Relaxed structures from a DFT study of these cases:
- cleavage on the (110) plane of TiSi2 (Cmcm); C49 structure, axes a < c < b
- the (110) surface of TiSi2 (Cmcm); C49 structure, axes a < c < b, cut between atomic planes 0.70 Å apart, with Ti outermost on both sides

They can include metastable forms, forms that only their symmetry keeps from distorting, and reference structures, such as a clean host or a free molecule. Many lattices were held, and may come from another functional. Learned potentials proposed many of the starting structures, and made any amorphous part.

A slab (20 Si and 10 Ti atoms), relaxed in r2SCAN with the first 8 atoms held:
30
Lattice="3.5651 0 0 0 6.9879 0 0 0 28.9" pbc="T T F"
Si 0.891 1.488 12.418
Si 2.674 4.003 13.074
Si 0.891 5.526 13.471
Si 2.674 1.052 14.126
Ti 0.891 2.968 14.626
Ti 2.674 5.671 15.33
Si 0.891 0.599 15.83
Si 2.674 3.113 16.485
Si 2.674 6.065 6.227
Si 0.891 0.564 6.51
Si 2.674 2.743 7.292
Ti 0.891 4.773 7.782
Ti 2.674 0.422 8.578
Si 0.891 2.364 8.941
Si 2.674 4.809 9.606
Si 0.891 6.34 10.055
Si 2.674 1.944 10.71
Ti 0.891 3.861 11.228
Ti 2.674 6.552 11.916
Si 0.891 4.628 16.878
Si 2.674 0.166 17.554
Ti 0.891 2.087 18.055
Ti 2.674 4.774 18.732
Si 0.891 6.7 19.248
Si 2.674 2.268 19.925
Si 0.891 3.818 20.329
Si 2.674 6.296 21.036
Ti 0.891 1.203 21.356
Ti 2.674 3.953 22.065
Si 0.891 5.85 22.609

A slab (20 Si and 10 Ti atoms), relaxed in r2SCAN with the first 8 atoms held:
30
Lattice="3.5651 0 0 0 6.9879 0 0 0 29.2" pbc="T T F"
Si 2.674 4.003 12.676
Si 0.891 5.526 13.074
Si 2.674 1.052 13.729
Ti 0.891 2.968 14.229
Ti 2.674 5.671 14.933
Si 0.891 0.599 15.433
Si 2.674 3.113 16.088
Si 0.891 4.636 16.485
Si 0.891 0.973 6.396
Si 2.674 2.783 6.832
Ti 0.891 4.778 7.45
Ti 2.674 0.449 8.182
Si 0.891 2.413 8.572
Si 2.674 4.879 9.212
Si 0.891 6.386 9.672
Si 2.674 1.94 10.302
Ti 0.891 3.869 10.814
Ti 2.674 6.552 11.524
Si 0.891 1.494 12.007
Si 2.674 0.157 17.154
Ti 0.891 2.087 17.637
Ti 2.674 4.77 18.348
Si 0.891 6.699 18.86
Si 2.674 2.253 19.49
Si 0.891 3.76 19.95
Si 2.674 6.226 20.59
Ti 0.891 1.202 20.98
Ti 2.674 3.861 21.712
Si 0.891 5.856 22.33
Si 2.674 0.678 22.766

A slab (20 Si and 10 Ti atoms), relaxed in r2SCAN with the first 8 atoms held:
30
Lattice="3.5651 0 0 0 6.9879 0 0 0 28.9" pbc="T T F"
Si 0.891 1.488 12.418
Si 2.674 4.003 13.074
Si 0.891 5.526 13.471
Si 2.674 1.052 14.126
Ti 0.891 2.968 14.626
Ti 2.674 5.671 15.33
Si 0.891 0.599 15.83
Si 2.674 3.113 16.485
Si 2.674 1.103 5.792
Si 0.891 6.849 6.564
Si 2.674 2.885 7.312
Ti 0.891 4.716 7.884
Ti 2.674 0.445 8.537
Si 0.891 2.327 8.922
Si 2.674 4.904 9.671
Si 0.891 6.416 10.079
Si 2.674 1.935 10.706
Ti 0.891 3.851 11.211
Ti 2.674 6.551 11.928
Si 0.891 4.629 16.879
Si 2.674 0.166 17.555
Ti 0.891 2.089 18.051
Ti 2.674 4.778 18.731
Si 0.891 6.705 19.249
Si 2.674 2.265 19.924
Si 0.891 3.817 20.329
Si 2.674 6.298 21.035
Ti 0.891 1.207 21.357
Ti 2.674 3.952 22.065
Si 0.891 5.848 22.605

A slab (20 Si and 10 Ti atoms), relaxed in r2SCAN with the first 8 atoms held:
30
Lattice="3.5651 0 0 0 6.9879 0 0 0 28.9" pbc="T T F"
Ti 0.891 2.968 12.369
Ti 2.674 5.67 13.074
Si 0.891 0.599 13.573
Si 2.674 3.113 14.229
Si 0.891 4.636 14.626
Si 2.674 0.162 15.281
Ti 0.891 2.078 15.781
Ti 2.674 4.781 16.485
Ti 2.674 0.453 6.473
Si 0.891 2.313 6.777
Si 2.674 4.828 7.208
Si 0.891 6.278 7.775
Si 2.674 1.964 8.437
Ti 0.891 3.867 8.959
Ti 2.674 6.541 9.66
Si 0.891 1.462 10.163
Si 2.674 3.993 10.8
Si 0.891 5.515 11.205
Si 2.674 1.049 11.853
Si 0.891 6.7 17.001
Si 2.674 2.234 17.649
Si 0.891 3.755 18.055
Si 2.674 6.287 18.692
Ti 0.891 1.208 19.195
Ti 2.674 3.882 19.895
Si 0.891 5.785 20.417
Si 2.674 1.471 21.08
Si 0.891 2.921 21.647
Si 2.674 5.436 22.078
Ti 0.891 0.308 22.381

A slab (40 Si and 20 Ti atoms), relaxed in r2SCAN with the first 16 atoms held:
60
Lattice="7.1301 0 0 3.5651 6.9879 0 0 0 28.9" pbc="T T F"
Ti 4.456 2.968 12.369
Ti 8.021 2.968 12.369
Ti 6.239 5.671 13.074
Ti 9.804 5.671 13.074
Si 0.891 0.599 13.573
Si 4.456 0.599 13.573
Si 2.674 3.113 14.229
Si 6.239 3.113 14.229
Si 4.456 4.636 14.626
Si 8.021 4.636 14.626
Si 2.674 0.163 15.281
Si 6.239 0.163 15.281
Ti 4.456 2.079 15.781
Ti 8.021 2.079 15.781
Ti 2.674 4.781 16.485
Ti 6.239 4.781 16.485
Ti 2.674 0.453 6.467
Ti 6.239 0.453 6.467
Si 4.456 2.312 6.773
Si 8.021 2.312 6.773
Si 2.674 4.826 7.205
Si 6.239 4.826 7.205
Si 4.456 6.279 7.77
Si 8.021 6.279 7.77
Si 2.674 1.965 8.438
Si 6.239 1.965 8.438
Ti 4.456 3.867 8.959
Ti 8.021 3.867 8.959
Ti 6.239 6.54 9.657
Ti 9.804 6.54 9.657
Si 0.891 1.461 10.162
Si 4.456 1.461 10.162
Si 2.674 3.993 10.8
Si 6.239 3.993 10.8
Si 4.456 5.517 11.205
Si 8.021 5.517 11.205
Si 2.674 1.05 11.854
Si 6.239 1.05 11.854
Si 4.456 6.699 17.001
Si 8.021 6.699 17.001
Si 2.674 2.233 17.649
Si 6.239 2.233 17.649
Si 4.456 3.756 18.054
Si 8.021 3.756 18.054
Si 6.239 6.288 18.693
Si 9.804 6.288 18.693
Ti 0.891 1.209 19.197
Ti 4.456 1.209 19.197
Ti 2.674 3.883 19.895
Ti 6.239 3.883 19.895
Si 4.456 5.784 20.417
Si 8.021 5.784 20.417
Si 2.674 1.471 21.084
Si 6.239 1.471 21.084
Si 4.456 2.924 21.649
Si 8.021 2.924 21.649
Si 6.239 5.437 22.081
Si 9.804 5.437 22.081
Ti 0.891 0.309 22.387
Ti 4.456 0.309 22.387

A slab (40 Si and 20 Ti atoms), relaxed in r2SCAN with the first 16 atoms held:
60
Lattice="7.1301 0 0 3.5651 6.9879 0 0 0 30" pbc="T T F"
Si 2.674 4.002 13.073
Si 6.239 4.002 13.073
Si 4.457 5.525 13.47
Si 8.022 5.525 13.47
Si 2.674 1.051 14.126
Si 6.239 1.051 14.126
Ti 4.457 2.968 14.625
Ti 8.022 2.968 14.625
Ti 6.239 5.67 15.33
Ti 9.804 5.67 15.33
Si 0.892 0.598 15.829
Si 4.457 0.598 15.829
Si 2.674 3.112 16.485
Si 6.239 3.112 16.485
Si 4.457 4.636 16.882
Si 8.022 4.636 16.882
Si 9.905 6.086 6.309
Si 4.396 0.155 6.685
Si 6.184 2.893 7.338
Si 2.715 2.793 7.354
Ti 4.347 4.738 7.789
Ti 8.074 4.746 7.805
Ti 2.74 0.447 8.562
Ti 6.206 0.466 8.576
Si 8.012 2.347 8.863
Si 4.459 2.37 8.971
Si 6.226 4.82 9.545
Si 2.67 4.833 9.653
Si 4.46 6.378 9.998
Si 8.015 6.352 10.067
Si 2.676 1.945 10.714
Si 6.243 1.937 10.712
Ti 4.458 3.877 11.219
Ti 8.011 3.852 11.211
Ti 6.236 6.55 11.906
Ti 9.812 6.553 11.911
Si 0.891 1.489 12.4
Si 4.454 1.486 12.402
Si 2.675 0.16 17.555
Si 6.242 0.164 17.553
Ti 4.449 2.085 18.044
Ti 8.026 2.088 18.049
Ti 2.673 4.761 18.736
Ti 6.251 4.786 18.744
Si 4.456 6.693 19.241
Si 8.019 6.701 19.242
Si 6.246 2.286 19.888
Si 2.672 2.26 19.956
Si 4.461 3.805 20.302
Si 8.036 3.817 20.41
Si 9.802 6.268 20.983
Si 6.25 6.291 21.092
Ti 0.826 1.203 21.393
Ti 4.49 1.183 21.378
Ti 6.187 3.892 22.15
Ti 2.784 3.899 22.166
Si 8.077 5.745 22.617
Si 4.416 5.845 22.601
Si 6.3 1.494 23.27
Si 4.356 2.551 23.646

A slab (40 Si and 20 Ti atoms), relaxed in r2SCAN with the first 16 atoms held:
60
Lattice="7.1301 0 0 3.5651 6.9879 0 0 0 29.6" pbc="T T F"
Si 2.675 4.003 13.074
Si 6.24 4.003 13.074
Si 4.457 5.526 13.471
Si 8.022 5.526 13.471
Si 2.675 1.052 14.126
Si 6.24 1.052 14.126
Ti 4.457 2.968 14.626
Ti 8.022 2.968 14.626
Ti 6.24 5.671 15.33
Ti 9.805 5.671 15.33
Si 0.892 0.599 15.83
Si 4.457 0.599 15.83
Si 2.675 3.113 16.485
Si 6.24 3.113 16.485
Si 4.457 4.636 16.882
Si 8.022 4.636 16.882
Si 9.805 5.903 6.246
Si 1.006 0.173 6.505
Si 4.344 0.173 6.505
Si 5.032 2.398 6.823
Si 7.448 2.398 6.823
Ti 4.39 4.817 7.827
Ti 8.09 4.817 7.827
Ti 2.675 0.341 8.491
Ti 6.24 0.475 8.505
Si 4.431 2.376 9.084
Si 8.049 2.376 9.084
Si 2.675 4.785 9.624
Si 6.24 4.808 9.556
Si 4.447 6.358 10.027
Si 8.033 6.358 10.027
Si 2.675 1.911 10.687
Si 6.24 1.934 10.67
Ti 4.458 3.857 11.225
Ti 8.022 3.857 11.225
Ti 6.24 6.55 11.895
Ti 9.805 6.563 11.917
Si 0.887 1.476 12.417
Si 4.463 1.476 12.417
Si 2.675 0.162 17.555
Si 6.24 0.161 17.562
Ti 4.45 2.089 18.046
Ti 8.03 2.089 18.046
Ti 2.675 4.764 18.739
Ti 6.24 4.782 18.75
Si 4.476 6.7 19.243
Si 8.004 6.7 19.243
Si 2.675 2.248 19.942
Si 6.24 2.253 19.877
Si 4.468 3.786 20.344
Si 8.012 3.786 20.344
Si 9.805 6.291 20.951
Si 6.24 6.284 21.171
Ti 0.85 1.203 21.37
Ti 4.499 1.203 21.37
Ti 2.675 3.962 22.056
Ti 6.24 3.858 22.158
Si 4.346 5.828 22.654
Si 8.134 5.828 22.654
Si 6.24 1.328 23.15
